Computed values

Within PBE, PdPtCo2O4 (space group P2/m) (+2.25% biaxial strain in the (010) plane) is found to have a density of states within about 0.2 eV of the Fermi level of 0.240 states/eV per atom, an energy relative to the unstrained cell of 14.58 meV/atom and a mean in-plane stress, positive in tension of 9.726 GPa.